LiScNiSi [F-43m] (+2.4% biaxial strain in the (001) plane, other dimensions held) was studied in Hartree-Fock, where its lowest zone-center optical phonon frequency (negative if imaginary) equals 154.3 cm^-1.